rhombohedral LaFeO3, P = 5 GPa | PBEsol+SOC | calculated band gap: 0.00 eV
Al2BP3 (#44), (001) in-plane biaxial strain of +0.75% | DD-r2SCANH | calculated band gap: 1.66 eV